First-principles data

r2SCAN+rVV10 gives a surface Mo atom (bonded to H and 10 Mo; level with the adsorbate-free surface's top heavy atom; one of 2 alike) beside reacted SiH2(NHtBu)2 (split into C8H21N2Si (on Mo) and H (on Mo)) on bare Mo(110) (coverage 0.65 per nm²) (remark: other products may be lower) a bond distance R(Mo–H) of 1.94 Å, a length of the shortest molybdenum–molybdenum bond of 2.66 Å and a max. Mo-Mo bond distance of 3.16 Å.